crystal; system; method; remark; result
gaseous GeF3(OH); -; PBE0-D3(BJ); -; "coordination bond length Ge-F, central atom to ligand 1.698 Å; coordination bond length Ge-O, central atom to ligand 1.723 Å; q_IAO of the central Ge 1.95 e; q(Ge) of the central atom from Bader analysis 2.67 e"
gaseous GeFBr3⁻; doublet, anion of: tribromofluorogermane; ωB97X-D3(BJ); -; "d(Ge–F) 1.763 Å; shortest distance from the central germanium atom to a ligand bromine atom 2.402 Å; maximum Ge–Br distance (central atom to ligand) 2.500 Å; minimum Br-Ge-Br angle 109 °; widest Br–Ge–Br angle 138 °; narrowest Br–Ge–F angle 96 °"
gaseous GeF2(OH)⁺; singlet, cation of: difluoro(hydroxo)germanium; ωB97X-D3(BJ); -; "distance from central Ge to ligand F 1.656 Å; d(Ge–O) 1.679 Å; angle F-Ge-F 116 °; narrowest F–Ge–O angle 119 °; ∠(F–Ge–O)_max 125 °"
gaseous GeF3I⁺; doublet, cation of: trifluoroiodogermane; ωB97X-D3(BJ); -; "distance from central Ge to ligand F 1.679 Å; d(Ge–I) 2.589 Å; minimum F-Ge-F angle 114 °; widest F–Ge–F angle 115 °; narrowest F–Ge–I angle 101 °; ∠(F–Ge–I)_max 106 °"
first intermediate in the aqueous cleavage of the Ge-F bond of Ge(OH)3-F by H2O2 (keeping its O-O bond); "3 further explicit waters, etchant at 1 mol/L, associative path; at this point: adduct"; B3LYP-D4/C-PCM; -; r(Ge–F_leaving) 1.804 Å
gaseous GeF4; name: germanium tetrafluoride; ωB97X-D3(BJ); -; "distance from central Ge to ligand F 1.696 Å; minimum F-Ge-F angle 109 °; widest F–Ge–F angle 110 °"
first transition state in the aqueous cleavage of the Ge-F bond of Ge(OH)3-F by H3PO4; "3 further explicit waters, etchant at 1 mol/L, associative path; at this point: Ge-O forms and 2 H transfers"; B3LYP-D4/C-PCM; -; "r(Ge–F_leaving) 1.788 Å; magnitude of the imaginary frequency ν‡ 76 cm^-1; bond-forming Ge–O distance 2.316 Å; angle between the forming bond and the leaving-group bond 178 °"
gaseous GeF2Br⁺; singlet, cation of: bromodifluorogermyl radical; ωB97X-D3(BJ); -; "distance from central Ge to ligand F 1.665 Å; d(Ge–Br) 2.158 Å; Br–Ge–F angle 124 °; angle F-Ge-F 112 °"
the first intermediate in the aqueous cleavage of the Ge-F bond of [GeF4-F]⁻ by water; "3 further explicit waters, in pure water, associative path; at this point: adduct"; B3LYP-D4/C-PCM; -; "r(Ge–F_leaving) 1.831 Å; d(Ge–O) of the new bond 1.967 Å; angle between the newly formed bond and the leaving-group bond 88 °"
the first transition state in the aqueous cleavage of the Ge-F bond of Ge(OH)3-F by acid hydrolysis with H3O⁺; "3 further explicit waters, etchant at 1 mol/L, associative path; at this point: Ge-O forms"; B3LYP-D4/C-PCM; -; "r(Ge–F_leaving) 1.758 Å; magnitude of the imaginary frequency ν‡ 63 cm^-1; bond-forming Ge–O distance 2.765 Å; angle between the forming bond and the leaving-group bond 170 °"
intermediate in the aqueous cleavage of the Ge-F bond of [GeF4-F]⁻ by acid hydrolysis with H3O⁺; "3 further explicit waters, etchant at 1 mol/L, associative path; at this point: adduct"; B3LYP-D4/C-PCM; -; "r(Ge–F_leaving) 1.843 Å; d(Ge–O) of the new bond 2.010 Å; angle between the newly formed bond and the leaving-group bond 88 °"
first transition state in the aqueous cleavage of the Ge-F bond of [GeF4-F]⁻ by acid hydrolysis with H3O⁺; "3 further explicit waters, etchant at 1 mol/L, associative path; at this point: Ge-O forms"; B3LYP-D4/C-PCM; a structure keeps a stray imaginary mode; "r(Ge–F_leaving) 1.759 Å; magnitude of the imaginary frequency ν‡ 44 cm^-1; bond-forming Ge–O distance 3.233 Å; angle between the forming bond and the leaving-group bond 169 °"